First-principles data

| formula | space group | functional | result |
|---|---|---|---|
| La2Zn3Al5 | P-4m2 | r²SCAN | interband ε2 (0.5 eV) 77; interband ε2 (0.75 eV) 66; interband ε2 (1 eV) 48; interband ε2 (1.25 eV) 39; interband ε2 (1.5 eV) 39; interband ε2 (2 eV) 27 |
| Y2Sc2Ge2C | I4/mmm | r²SCAN | interband ε2 (3 eV) 9.5; interband ε2 (5 eV) 8.1 |
| hexagonal CrFeAs | No. 189 | r²SCAN | interband ε2 (0.5 eV) 35; interband ε2 (0.75 eV) 24; interband ε2 (1 eV) 19; interband ε2 (1.25 eV) 19; interband ε2 (1.5 eV) 21; interband ε2 (2 eV) 16 |
| monoclinic Mg$_2$Pd$_3$Zn$_4$ | No. 12 | r²SCAN | interband ε2 (3 eV) 9.4; interband ε2 (5 eV) 5.9 |